U2Pd2Sn in P4/mbm, (100) surface, 11.2 Å film | GGA-PBEsol | surface formation energy 1.64 J/m²
FrNaH2 in P4/nmm, (100) surface, 9.0 Å film | MS-PBEl (remark: doubtful: it includes the strain energy of another functional's geometry) | surface formation energy 0.17 J/m²
TaMo₂(110) in P4/mmm, 4.5 Å film | SevenNet-0 (machine-learned potential) | surface formation energy 2.21 J/m²
ThCr2Si2-type BaRu2As2 in I4/mmm, (101) surface, 11.8 Å film | rev-vdW-DF2 | surface formation energy 1.37 J/m²
platinum(110), 9.7 Å film | r2SCAN meta-GGA | surface formation energy 2.08 J/m²; vs experiment: Pt (Fm-3m): mean surface energy 2.28 J/m² (solid at melting point)
Zr₈CN₂(001) in C2/m, 4.9 Å film | SOGGA (remark: doubtful: it includes the strain energy of another functional's geometry) | surface formation energy 1.74 J/m²
Ta₂AlC(11-20) in R3m, 9.2 Å film | HSE06 hybrid DFT (remark: doubtful: it includes the strain energy of another functional's geometry) | surface formation energy 3.04 J/m²
La2AlSi in Pmc21, (010) surface, 6.1 Å film | HSE06 hybrid DFT (remark: doubtful: it includes the strain energy of another functional's geometry) | surface formation energy 1.08 J/m²
Ni3Sn in Pmmn, (001) surface, 4.5 Å film | GGA-PBEsol | surface formation energy 1.54 J/m²
Ir₂B₃(10-10) in P6₃/mmc, 10.7 Å film | HSE06 hybrid DFT (remark: doubtful: it includes the strain energy of another functional's geometry) | surface formation energy 1.80 J/m²
RhPt2Ge4 in C2/m, (010) surface, 8.4 Å film | GGA-PBEsol | surface formation energy 1.38 J/m²
Zr₅C₄(10-11) in R-3m, 8.6 Å film | HSE06 hybrid DFT (remark: doubtful: it includes the strain energy of another functional's geometry) | surface formation energy 3.29 J/m²
Fe₇Co₂(0001) in P-3m1, 14.6 Å film | PET-OMat-S (machine-learned potential) | surface formation energy 2.84 J/m²
Rh₈Ni(110) in I4/mmm, 16.9 Å film | HSE03 (remark: doubtful: it includes the strain energy of another functional's geometry) | surface formation energy 2.54 J/m²
ordered Cd₀.₄Hg₀.₆Te(100) in Imm2, 6.9 Å film | BEEF-vdW (remark: doubtful: it includes the strain energy of another functional's geometry) | surface formation energy 0.20 J/m²
In₃BiTe₄(100) in I4/mmm, 9.4 Å film | GGA-PBEsol | surface formation energy 0.28 J/m²